* InHf3N2 (space group P63/mmc): r2SCAN meta-GGA surface energy γ of the lowest-energy face in its most stable termination at the nitrogen-rich limit 1.51 J/m², work function of the most stable termination of the lowest-energy surface in the N-rich limit 4.23 eV
* CuSc7Zr4N12 (space group R-3m), rich: N: r2SCAN meta-GGA surface energy γ of the lowest-energy face in its most stable termination at the nitrogen-rich limit 1.34 J/m², work function of the most stable termination of the lowest-energy surface in the N-rich limit 3.62 eV
* Re5CN (space group P-3m1), rich: N: r2SCAN meta-GGA surface energy γ of the lowest-energy face in its most stable termination at the nitrogen-rich limit 1.52 J/m², work function of the most stable termination of the lowest-energy surface in the N-rich limit 5.81 eV
* PdAuRe2N4 (space group Pmmm): r2SCAN meta-GGA surface energy γ of the lowest-energy face in its most stable termination at the nitrogen-rich limit 0.78 J/m²
* Zr3B2N2 (space group P63/mmc), rich: N: r2SCAN meta-GGA surface energy γ of the lowest-energy face in its most stable termination at the nitrogen-rich limit 2.24 J/m², work function of the most stable termination of the lowest-energy surface in the N-rich limit 3.73 eV
* ZnTi4N3 (space group P63/mmc): r2SCAN meta-GGA surface energy γ of the lowest-energy face in its most stable termination at the nitrogen-rich limit 1.78 J/m², work function of the most stable termination of the lowest-energy surface in the N-rich limit 3.16 eV
* PdAu3Re4N8 (space group P63/mmc), rich: N: r2SCAN meta-GGA surface energy γ of the lowest-energy face in its most stable termination at the nitrogen-rich limit 1.33 J/m²
* Ta3W12MoN24 (space group P63/mcm): r2SCAN meta-GGA surface energy γ of the lowest-energy face in its most stable termination at the nitrogen-rich limit 1.79 J/m², work function of the most stable termination of the lowest-energy surface in the N-rich limit 7.65 eV
* Au2Ta12N11 (space group R-3m): r2SCAN meta-GGA surface energy γ of the lowest-energy face in its most stable termination at the nitrogen-rich limit 0.74 J/m², work function of the most stable termination of the lowest-energy surface in the N-rich limit 4.70 eV